r2SCAN+rVV10 gives HgInGaCl4 [C2/m] an energy above the convex hull of 94 meV atom⁻¹, a cohesive energy (E_coh) of 2.70 eV per atom, a crystal density of 3.63 g cm⁻³ and a formation energy E_f calculated with spin–orbit coupling (SOC) of -1.018 eV per atom.